Formula  Symmetry  Theory  Result
triclinic Fe₉O₁₄  #2  r2SCAN+U  magnetization M 0.17 μB per atom
triclinic FeAgF₅  #2  r2SCAN+U  ΔHf -2.06 eV per atom
FeNiSi  Pnma  DFT-r2SCAN  ΔHf -0.35 eV per atom
tetragonal InRhRuSb₄  #99  r2SCAN+rVV10  ρ_calc 8.38 g/cm³; ΔE vs. competing phases 245 meV per atom; atomization energy per atom 3.89 eV per atom; density of states at the Fermi level 0.39 per eV per atom
tetragonal Pd₄Ir₂Mn₄Si  #107  DFT-r2SCAN  ΔHf -0.41 eV per atom
Ga3MoO6  P-3m1  r2SCAN+rVV10  G-modulus 55 GPa; modulus of elasticity 151 GPa
cubic SnPb₇Te₈  #225  r2SCAN+rVV10  ΔHf -0.46 eV per atom
hexagonal RhFeGe  #189  DFT-r2SCAN  volume 14.1 Å3/atom